The (010) surface of Pb15Zr16VO48 in P1 was studied in r²SCAN (remark: perhaps lowered by a distortion), where its surface energy equals 0.97 J/m2.

the Cd15Mg8GeS24(-1 1 1) surface in P1, No. 1 was studied in r²SCAN, where its surface energy equals 0.44 J/m2.